Computed values

We ran PET-OMat-S (machine-learned potential) on Pd3Ni7 (space group C2/m) and found that its G_VRH is 74.98 GPa, its polycrystalline Young's modulus (Hill) is 198.7 GPa, its Voigt-Reuss-Hill Poisson ratio ν_VRH is 0.325, its polycrystalline P-wave velocity is 5.403 km s⁻¹, its isotropic aggregate VS is 2.752 km s⁻¹ and its elastic Debye temperature θD is 398.3 K.

We ran MACE-MPA-0 (machine-learned potential) on Sc2WBiO8 (space group Cmmm) and found that its G_VRH is 70.68 GPa, its polycrystalline Young's modulus (Hill) is 183.3 GPa, its Voigt-Reuss-Hill Poisson ratio ν_VRH is 0.297, its polycrystalline P-wave velocity is 6.161 km s⁻¹, its isotropic aggregate VS is 3.312 km s⁻¹ and its elastic Debye temperature θD is 466.8 K.

We ran PET-OMat-S (machine-learned potential) on ScAu8Ga2 (space group C2/m) and found that its G_VRH is 15.09 GPa, its polycrystalline Young's modulus (Hill) is 43.08 GPa, its Voigt-Reuss-Hill Poisson ratio ν_VRH is 0.428, its polycrystalline P-wave velocity is 2.847 km s⁻¹, its isotropic aggregate VS is 1.011 km s⁻¹ and its elastic Debye temperature θD is 130.5 K.

We ran PET-OMat-S (machine-learned potential) on Zn2Mg2S3Se (space group Pmm2) and found that its G_VRH is 23.65 GPa, its polycrystalline Young's modulus (Hill) is 62.45 GPa, its Voigt-Reuss-Hill Poisson ratio ν_VRH is 0.320, its polycrystalline P-wave velocity is 5.231 km s⁻¹, its isotropic aggregate VS is 2.689 km s⁻¹ and its elastic Debye temperature θD is 317.6 K.

When Be2Cd2SnPb3As8 (space group C2) is calculated with PET-OMAD-S (machine-learned potential), the G_VRH is 22.60 GPa, the polycrystalline Young's modulus (Hill) is 59.39 GPa, the highest zone-center phonon frequency of the computed cell is 501.8 cm⁻¹, the mixing enthalpy with respect to I-4 BeCdSn2As4 and I-4 BeCdPb2As4 is -2.233 meV atom⁻¹, the Voigt-Reuss-Hill Poisson ratio ν_VRH is 0.314 and the polycrystalline P-wave velocity is 3.608 km s⁻¹.

We ran PET-MAD-S 1.6 (machine-learned potential) on Hf12IrPt3 (space group Fm-3) and found that its G_VRH is 15.27 GPa, its polycrystalline Young's modulus (Hill) is 44.05 GPa, its highest zone-center phonon frequency of the computed cell is 204.7 cm⁻¹, its mixing enthalpy with respect to Pm-3n Hf3Pt and Pm-3n Hf3Ir is -3.403 meV atom⁻¹ and its Voigt-Reuss-Hill Poisson ratio ν_VRH is 0.442.

We ran PET-OMAD-S (machine-learned potential) on Ga5AlN3As3 (space group P31m) and found that its G_VRH is 32.27 GPa, its polycrystalline Young's modulus (Hill) is 86.99 GPa, its elastic constant C11 is 124.2 GPa, its elastic constant C12 is 78.53 GPa, its elastic constant C13 is 65.85 GPa and its elastic constant C33 is 199.3 GPa.

Experimentally, GeSe2 (amorphous) has a shear modulus of 10 GPa and a Young's modulus of 27.5 GPa. We ran GAM on germanium diselenide (space group Fdd2) and found that its G_VRH is 11.66 GPa, its polycrystalline Young's modulus (Hill) is 28.63 GPa, its Voigt-Reuss-Hill Poisson ratio ν_VRH is 0.227, its polycrystalline P-wave velocity is 2.812 km s⁻¹, its isotropic aggregate VS is 1.671 km s⁻¹ and its elastic Debye temperature θD is 176.2 K.

When TaTi3Co12 (space group Immm) is calculated with PET-OMat-S (machine-learned potential), the G_VRH is 78.48 GPa, the polycrystalline Young's modulus (Hill) is 205.8 GPa, the highest zone-center phonon frequency of the computed cell is 265.5 cm⁻¹, the mixing enthalpy with respect to I4/mmm TiCo3 and I4/mmm TaCo3 is 2.359 meV atom⁻¹, the Voigt-Reuss-Hill Poisson ratio ν_VRH is 0.311 and the polycrystalline P-wave velocity is 5.619 km s⁻¹.

We ran SevenNet-0+D3(BJ) (machine-learned potential) on Zn2AlIn3Si2N8 (space group C2) and found that its G_VRH is 73.71 GPa, its polycrystalline Young's modulus (Hill) is 193.3 GPa, its highest zone-center phonon frequency of the computed cell is 795.6 cm⁻¹, its mixing enthalpy with respect to I-42m ZnAl2SiN4 and I-42m ZnIn2SiN4 is 16.85 meV atom⁻¹, its Voigt-Reuss-Hill Poisson ratio ν_VRH is 0.311 and its polycrystalline P-wave velocity is 6.896 km s⁻¹.

When Sc2Pt5Zn (space group Pbam) is calculated with MACE-MPA-0 (machine-learned potential), the G_VRH is 73.40 GPa, the polycrystalline Young's modulus (Hill) is 195.0 GPa, the Voigt-Reuss-Hill Poisson ratio ν_VRH is 0.328, the polycrystalline P-wave velocity is 4.429 km s⁻¹, the isotropic aggregate VS is 2.240 km s⁻¹ and the elastic Debye temperature θD is 296.4 K.

When La2YBiTe2 (space group C2) is calculated with PET-OMAD-S (machine-learned potential), the G_VRH is 14.70 GPa, the polycrystalline Young's modulus (Hill) is 40.63 GPa, the mixing enthalpy with respect to Immm Y3BiTe2 and Immm La3BiTe2 is 6.003 meV atom⁻¹, the Voigt-Reuss-Hill Poisson ratio ν_VRH is 0.382, the polycrystalline P-wave velocity is 3.269 km s⁻¹ and the isotropic aggregate VS is 1.430 km s⁻¹.

We ran MACE-MPA-0 (machine-learned potential) on LuCuCoP2 (space group I-4m2) and found that its G_VRH is 66.82 GPa, its polycrystalline Young's modulus (Hill) is 174.3 GPa, its elastic constant C11 is 249.3 GPa, its elastic constant C12 is 91.23 GPa, its elastic constant C13 is 107.0 GPa and its elastic constant C33 is 223.8 GPa.

We ran SevenNet-0 (machine-learned potential) on SrCaRuH6 (space group F-43m) and found that its G_VRH is 21.94 GPa, its polycrystalline Young's modulus (Hill) is 58.21 GPa, its highest zone-center phonon frequency of the computed cell is 1772 cm⁻¹, its mixing enthalpy with respect to Fm-3m Sr2RuH6 and Fm-3m Ca2RuH6 is 3.536 meV atom⁻¹, its Voigt-Reuss-Hill Poisson ratio ν_VRH is 0.326 and its polycrystalline P-wave velocity is 4.750 km s⁻¹.

When Be3ZnTe2S2 (space group Cmm2) is calculated with PET-MAD-S 1.6 (machine-learned potential), the G_VRH is 43.60 GPa, the polycrystalline Young's modulus (Hill) is 107.8 GPa, the highest zone-center phonon frequency of the computed cell is 550.1 cm⁻¹, the mixing enthalpy with respect to P-43m Be3ZnTe4 and P-43m Be3ZnS4 is 97.67 meV atom⁻¹, the Voigt-Reuss-Hill Poisson ratio ν_VRH is 0.236 and the polycrystalline P-wave velocity is 5.379 km s⁻¹.

When Nb10Mo (space group C2/m) is calculated with MACE-MPA-0 (machine-learned potential), the G_VRH is 34.68 GPa, the polycrystalline Young's modulus (Hill) is 97.91 GPa, the Voigt-Reuss-Hill Poisson ratio ν_VRH is 0.412, the polycrystalline P-wave velocity is 5.176 km s⁻¹, the isotropic aggregate VS is 2.006 km s⁻¹ and the elastic Debye temperature θD is 258.6 K.

When ordered Ta0.625Nb0.375W (space group Cmm2) is calculated with PET-OMAD-S (machine-learned potential), the G_VRH is 65.71 GPa, the polycrystalline Young's modulus (Hill) is 179.7 GPa and the Voigt-Reuss-Hill Poisson ratio ν_VRH is 0.368.

When WNi2Ru2 (space group C2/m) is calculated with PET-OMat-S (machine-learned potential), the G_VRH is 110.8 GPa, the polycrystalline Young's modulus (Hill) is 290.5 GPa, the highest zone-center phonon frequency of the computed cell is 225.7 cm⁻¹, the mixing enthalpy with respect to I4/m WNi4 and I4/m WRu4 is 36.34 meV atom⁻¹, the Voigt-Reuss-Hill Poisson ratio ν_VRH is 0.311 and the polycrystalline P-wave velocity is 5.624 km s⁻¹.

We ran DFT-r2SCAN on Sc6RuCo (space group I4/mmm) (remark: doubtful) and found that its G_VRH is 38.72 GPa, its polycrystalline Young's modulus (Hill) is 98.89 GPa, its elastic constant C11 is 122.3 GPa, its elastic constant C12 is 64.04 GPa, its elastic constant C13 is 52.70 GPa and its elastic constant C33 is 92.42 GPa.

We ran SevenNet-l3i5+D3(BJ) (machine-learned potential) on WMoSe2Te2 (space group C2/m) and found that its G_VRH is 16.99 GPa, its polycrystalline Young's modulus (Hill) is 46.03 GPa and its Voigt-Reuss-Hill Poisson ratio ν_VRH is 0.354.

We ran PET-OMat-S+D3(BJ) (machine-learned potential) on SrSbVO5 (space group P-1) and found that its G_VRH is 26.82 GPa, its polycrystalline Young's modulus (Hill) is 65.07 GPa, its highest zone-center phonon frequency of the computed cell is 872.2 cm⁻¹, its Voigt-Reuss-Hill Poisson ratio ν_VRH is 0.213, its polycrystalline P-wave velocity is 4.009 km s⁻¹ and its isotropic aggregate VS is 2.421 km s⁻¹.

We ran DFT-PBEsol on Sc4Zr3TiCo8 (space group Pm-3m) and found that its G_VRH is 63.38 GPa, its polycrystalline Young's modulus (Hill) is 166.0 GPa, its highest zone-center phonon frequency of the computed cell is 303.3 cm⁻¹, its mixing enthalpy with respect to Fm-3m ScTiCo2 and Fm-3m ScZrCo2 is 6.074 meV atom⁻¹, its Voigt-Reuss-Hill Poisson ratio ν_VRH is 0.310 and its polycrystalline P-wave velocity is 5.772 km s⁻¹.

When Co4Pd4PtNi4 (space group I4/m) is calculated with EAM (force field), the G_VRH is 51.79 GPa, the polycrystalline Young's modulus (Hill) is 141.6 GPa, the elastic constant C11 is 222.1 GPa, the elastic constant C12 is 147.9 GPa, the elastic constant C13 is 162.2 GPa and the elastic constant C33 is 214.3 GPa.

We ran MACE-MPA-0 (machine-learned potential) on Co10MoWSi8 (space group I4/mmm) and found that its G_VRH is 96.75 GPa, its polycrystalline Young's modulus (Hill) is 257.9 GPa, its highest zone-center phonon frequency of the computed cell is 421.8 cm⁻¹, its mixing enthalpy with respect to P4/mmm Co5WSi4 and P4/mmm Co5MoSi4 is -2.136 meV atom⁻¹, its Voigt-Reuss-Hill Poisson ratio ν_VRH is 0.333 and its polycrystalline P-wave velocity is 6.817 km s⁻¹.

We ran SevenNet-l3i5 (machine-learned potential) on BaCoAuP (space group P4/nmm) and found that its G_VRH is 24.34 GPa, its polycrystalline Young's modulus (Hill) is 64.56 GPa, its elastic constant C11 is 131.0 GPa, its elastic constant C12 is 43.46 GPa, its elastic constant C13 is 36.65 GPa and its elastic constant C33 is 79.71 GPa.

We ran Stillinger-Weber (force field) on HgZn2SeTe2 (space group Pm) and found that its G_VRH is 22.13 GPa, its polycrystalline Young's modulus (Hill) is 58.91 GPa and its Voigt-Reuss-Hill Poisson ratio ν_VRH is 0.331.

When La2TaNbO8 (space group Cm) is calculated with MACE-MPA-0+D3(BJ) (machine-learned potential), the G_VRH is 55.05 GPa, the polycrystalline Young's modulus (Hill) is 145.2 GPa, the highest zone-center phonon frequency of the computed cell is 795.4 cm⁻¹, the mixing enthalpy with respect to Cmc21 LaTaO4 and Cmc21 LaNbO4 is 0.741 meV atom⁻¹, the Voigt-Reuss-Hill Poisson ratio ν_VRH is 0.319 and the polycrystalline P-wave velocity is 5.510 km s⁻¹.

We ran PET-MAD-S 1.6 (machine-learned potential) on Fr2KI3 (space group P-3m1) and found that its G_VRH is 5.08 GPa, its polycrystalline Young's modulus (Hill) is 12.94 GPa, its elastic constant C11 is 14.79 GPa, its elastic constant C12 is 5.11 GPa, its elastic constant C13 is 7.37 GPa and its elastic constant C33 is 17.02 GPa.

We ran DFT-PBEsol on Ta4Nb3N7 (space group P-6m2) and found that its G_VRH is 259.8 GPa, its polycrystalline Young's modulus (Hill) is 625.6 GPa, its elastic constant C11 is 677.0 GPa, its elastic constant C12 is 185.1 GPa and its elastic constant C13 is 153.4 GPa.

We ran PET-MAD-S 1.6 (machine-learned potential) on Rb2WClBr5 (space group I4mm) and found that its G_VRH is 7.05 GPa, its polycrystalline Young's modulus (Hill) is 18.10 GPa, its elastic constant C11 is 25.50 GPa, its elastic constant C12 is 4.15 GPa, its elastic constant C13 is 11.75 GPa and its elastic constant C33 is 19.35 GPa.

We ran MACE-MPA-0 (machine-learned potential) on ZrCuSn (space group P63mc) and found that its G_VRH is 69.72 GPa, its polycrystalline Young's modulus (Hill) is 174.5 GPa, its elastic constant C11 is 226.9 GPa, its elastic constant C12 is 86.16 GPa, its elastic constant C13 is 81.36 GPa and its elastic constant C33 is 136.7 GPa.

When ScFe6Ge4 (space group R-3m) is calculated with PET-OMat-S (machine-learned potential) (remark: not the ground state), the G_VRH is 61.49 GPa, the polycrystalline Young's modulus (Hill) is 158.9 GPa, the elastic constant C11 is 232.4 GPa, the elastic constant C12 is 76.59 GPa, the elastic constant C13 is 64.75 GPa and the elastic constant C33 is 268.8 GPa.